Computed values

r²SCAN run on Zr2TcTl intermetallic (P4/mmm, tetragonal) finished: shear modulus = 53 GPa, Young's modulus = 140 GPa
r2SCAN+rVV10 run on KAsBr4 (C2/c, monoclinic) finished: shear modulus = 7 GPa, Young's modulus = 18 GPa
r²SCAN run on scandium hafnium boride (ScHfB4) (Pmmm, orthorhombic) finished: shear modulus = 234 GPa, Young's modulus = 522 GPa
r²SCAN run on vanadium telluride (V5Te4) (C2/m, monoclinic) finished: shear modulus = 32 GPa, Young's modulus = 80 GPa
r²SCAN run on PtCu2Zn (P4/mmm) finished: shear modulus = 73 GPa, Young's modulus = 192 GPa
r²SCAN run on TaAl intermetallic (Cmmm, orthorhombic) finished: shear modulus = 71 GPa, Young's modulus = 186 GPa
r²SCAN run on potassium lutetium zinc selenide (KLuZnSe3) (Cmcm, orthorhombic) finished: shear modulus = 13 GPa, Young's modulus = 34 GPa
PBEsol run on lanthanum ruthenium boride (LaRu3B2) (P6/mmm, hexagonal) finished: shear modulus = 106 GPa, Young's modulus = 275 GPa
r2SCAN+rVV10 run on calcium neodymium telluride (CaNd2Te4) (I-42d, tetragonal) finished: shear modulus = 27 GPa, Young's modulus = 70 GPa
r2SCAN+rVV10 run on SrLaPd (Cmcm) finished: shear modulus = 12 GPa, Young's modulus = 31 GPa
r²SCAN run on LaCu2Al3 intermetallic (P6/mmm, hexagonal) finished: shear modulus = 65 GPa, Young's modulus = 160 GPa
r²SCAN run on orthorhombic Y3Ge5 finished: shear modulus = 47 GPa, Young's modulus = 117 GPa
PBEsol run on barium zinc arsenide (Ba2ZnAs2) (Ibam, orthorhombic) finished: shear modulus = 21 GPa, Young's modulus = 54 GPa
r²SCAN run on Cs4Au3 intermetallic (I-43d, cubic) finished: shear modulus = 5 GPa, Young's modulus = 13 GPa
PBEsol run on cerium cobalt germanide (CeCoGe) (P4/nmm, tetragonal) finished: shear modulus = 24 GPa, Young's modulus = 66 GPa
r²SCAN run on Ca12OsV7O32 (P1) finished: shear modulus = 34 GPa, Young's modulus = 91 GPa